Crystal  Case  Functional  Remark  Result
NH₂/H-terminated Si(100)-(2×1) (one of each per dimer, all NH₂ on the same side of the dimer row)  band of the N-H stretch of weakly hydrogen-bonded NH bonded to two Si (one mode per cell) at the reacting site after the step N-H* + SiMe3(NMe2) → N-SiMe3* + HNMe2, 1.2 nm² cell  rev-vdW-DF2  the product may have lower forms  mean length of the bonds involved in the stretch 1.033 Å
a-SiO₂ with 4.1 surface OH sites per nm²  band of the symmetric C-H stretch of CH2 bonded to two C (mixed with the symmetric C-H stretch of CH2 bonded to C and Si; one mode per cell) at the reacting site after the step O-H* + Si(nPr)Cl3 → O-Si(nPr)Cl2* + HCl, 1.5 nm² cell  rev-vdW-DF2  one small patch, and a learned potential made the glass; the product may have lower forms  mean length of the bonds involved in the stretch 1.105 Å
(2×1)-reconstructed Ge(100) surface with each dimer atom capped by a single H  band of the Mo-Cl stretch of Cl bonded to Mo (mixed with the skeletal bend at Mo bonded to Cl, Ge and two O; one mode per cell) at the reacting site after the step Ge-H* + MoO2Cl2 → Ge-MoO2Cl* + HCl, 1.3 nm² cell  r2SCAN+rVV10  the product may have lower forms  mean length of the bonds involved in the stretch 2.267 Å; axial component of the bond's Cartesian interatomic force constant 15.3 eV/Å²; proportion of the band due to the named motion 77 %
bare α-Al2O3(0001)  band of the symmetric N-C stretch of CH3 bonded to N (mixed with the rock of CH3 bonded to N; one mode per cell) at the reacting site after the step SiMe3(NMe2) → SiMe3* + NMe2*, 1.4 nm² cell  PBEsol  the product may have lower forms  mean length of the bonds involved in the stretch 1.441 Å
β-Si3N4(0001) with 6.0 NH2 and 6.0 NH per nm²  band of the symmetric N-H stretch of hydrogen-bonded NH2 bonded to Si (the higher in wavenumber of 2 such; 2 modes per cell) at the reacting site after the step N-MoF5* + NH3 → N-MoF4(NH2)* + HF (earlier: MoF6 binds at N-H and loses F as HF; one surface proton had also moved), 1.5 nm² cell  rev-vdW-DF2  the product may have lower forms  mean length of the bonds involved in the stretch 1.020 Å
HfO₂(1̄11) (monoclinic, clean surface)  band of the antisymmetric Hf-O stretch of O bonded to three Hf (mixed with the skeletal bend at Hf bonded to seven O; one mode per cell) at the reacting site after the step HfCl4 → HfCl3* + Cl*, 1.3 nm² cell  rev-vdW-DF2  the product may have lower forms  mean length of the bonds involved in the stretch 1.961 Å
hydroxylated (010) surface of β-Ga₂O₃ with terminal and bridging OH densities of 5.8 and 5.8 nm⁻² respectively  band of the O-H stretch of weakly hydrogen-bonded OH bonded to Ga (2 modes per cell), 1.4 nm² cell  r2SCAN+rVV10  -  mean length of the bonds involved in the stretch 0.966 Å; hydrogen-to-oxygen distance in the hydrogen bond 2.25 Å
adsorbate-free Cu(111)  band of the Cu-S stretch of S bonded to C and two Cu (mixed with the skeletal bend at S bonded to C and two Cu; skeletal bend at CH2 bonded to C and S; one mode per cell) at the reacting site after the step EtSH → SEt* + H* (EtSH dissociates at a bond to H), 0.9 nm² cell  r2SCAN+rVV10  the product may have lower forms  mean length of the bonds involved in the stretch 2.242 Å; axial component of the bond's Cartesian interatomic force constant 5.3 eV/Å²; proportion of the band due to the named motion 28 %